Task: estimate the r2SCAN+rVV10 result for Sc$_{2}$TiO$_{5}$ (Cmc2$_{1}$, #36).
Answer: calculated smallest direct gap 3.741 eV

Q: What does DFT-PBEsol give for VInO$_{2}$ (R$\bar{3}$m, #166)?
A: The lowest ω$_{opt}$(Γ) (< 0 if imaginary) is 51.90 cm⁻¹.

Q: What does r2SCAN+rVV10 give for YIn$_{2}$SbTe$_{6}$ (Pm, #6)?
A: The calculated VBM–CBM gap is 0.40 eV.

Task: estimate the WC result for MgZr$_{3}$Au$_{2}$NiAl$_{2}$ (Amm2, #38).
Answer: calculated VBM–CBM gap 0.00 eV

Q: What does DFT-PBEsol give for Hf3ZrGe4Sb4 (I4mm) (at 2 GPa) (remark: without LO-TO splitting)?
A: The ω$_{max}$(Γ) is 232 cm⁻¹.

Q: What does MACE-MPA-0 (machine-learned potential) give for PtPdSi4 (P4/mmm) (at 10 GPa) (remark: doubtful: it relaxed to a cell whose proportions differ from the given one's by over 8%; without LO-TO splitting)?
A: The ω$_{max}$(Γ) is 324 cm⁻¹.

Q: What does DFT-HSE06 give for Ti$_{4}$Nb$_{7}$Mo (I4/mmm, #139)?
A: The lowest ω$_{opt}$(Γ) (< 0 if imaginary) is -109.7 cm⁻¹.

Q: What does DFT-PBEsol give for Heusler MnCo$_{2}$Ge (under an applied pressure of 10 GPa)?
A: The lowest ω$_{opt}$(Γ) (< 0 if imaginary) is 242.6 cm⁻¹.

Q: What does DFT (LDA) give for Sc$_{2}$Se$_{2}$Te (Immm, #71)?
A: The lowest ω$_{opt}$(Γ) (< 0 if imaginary) is 49.97 cm⁻¹.

Q: What does PET-OMat-S (machine-learned potential) give for CoNiAl$_{2}$ (P4/mmm, #123) (remark: without LO-TO splitting)?
A: The ω$_{max}$(Γ) is 364 cm⁻¹.

Task: estimate the WC result for CsZn2BO3Cl2 (R32) (-0.5% equibiaxial strain in (0001)).
Answer: calculated smallest direct gap 4.270 eV

Q: What does MACE-MPA-0 (machine-learned potential) give for Cu$_{3}$YAl$_{2}$O$_{6}$ (C2/m, #12)?
A: The heat of formation is -2.24 eV/atom.

Q: What does DFT (LDA) give for LiHgSBr (P3m1, #156)?
A: The heat of formation is -1.06 eV/atom.

Task: estimate the DFT-r2SCAN result for Mg2STe (R3m) (+4.5% biaxial strain in the (0001) plane) (remark: without LO-TO splitting).
Answer: ω$_{max}$(Γ) 339 cm⁻¹

Task: estimate the DFT-r2SCAN result for Ni$_{6}$Te$_{3}$Se (R3, #146).
Answer: theoretical density 7.999 g/cm³, avg. NN distance r$_{NN}$ 2.423 Å, a 6.257 Å, lattice parameter c 14.95 Å and Ni-site bond length averaged over the 8 nearest neighbours 2.568 Å

Q: What does DFT-HSE06 give for CdZn$_{3}$S$_{3}$Te (P3m1, #156) (under an applied pressure of 0.5 GPa)?
A: The a is 4.033 Å, the lattice parameter c is 13.25 Å, the theoretical density is 4.736 g/cm³, the avg. NN distance r$_{NN}$ is 2.410 Å, the minimum first-shell coordination distance d$_{min}$ of S is 2.325 Å and the longest S bond length in the first coordination shell is 2.541 Å.

Q: What does DFT-PBEsol give for RuPdNi$_{2}$Si$_{8}$ (P4/mmm, #123)?
A: The elastic constant C$_{44}$ is 67.00 GPa, the polycrystalline Poisson's ratio ν (Hill average) is 0.377, the longitudinal sound velocity v$_{l}$ (polycrystalline) is 6.443 km/s, the polycrystalline transverse sound velocity is 2.859 km/s and the Θ$_{D}$ (elastic) is 397.8 K.

Q: What does rVV10+SOC give for Ba$_{2}$HfS$_{2}$Se$_{2}$ (I4/mmm, #139) ((001) in-plane biaxial strain of +2.4%)?
A: The calculated smallest direct gap is 0.662 eV.

Task: estimate the DFT-r2SCAN result for Hg4Zn2S3Se3 (P3m1) (-2.25% biaxial strain in the (0001) plane).
Answer: volume 24.7 A^3/atom

Task: estimate the r2SCAN-L result for SrAgSi$_{3}$ (I4mm, #107).
Answer: volume 19.9 A^3/atom

Q: What does HSE06+D3 give for In$_{2}$Br$_{4}$ICl (Cm, #8) (in the unit cell of Sc$_{2}$Br$_{4}$ICl)?
A: The calculated smallest direct gap is 3.500 eV.

Task: estimate the SevenNet-0 (machine-learned potential) result for CaIrSi$_{3}$ (I4mm, #107).
Answer: volume 17.6 A^3/atom

Task: estimate the MACE-MPA-0 (machine-learned potential) result for Zr$_{3}$SiSe (Cmcm, #63) ((001) in-plane biaxial strain of +1.6%).
Answer: volume 20.8 A^3/atom

Task: estimate the DFT-r2SCAN result for Hf$_{2}$Nb$_{2}$Al$_{3}$ (P6/mmm, #191).
Answer: ρ$_{ab}$ (phonon-limited, 300 K) 63.23 μΩ-cm, phonon-limited resistivity along the c axis at 300 K 36.84 μΩ-cm, total EPC strength λ 0.649 and electronic mean free path at T = 300 K 3.190 nm